Simulation summary

When ZrPdGe4 in P2/m is calculated with PET-OMat-S (machine-learned potential) (remark: without LO-TO splitting), the highest phonon wavenumber at q = 0 (without LO–TO splitting) is 219 1/cm.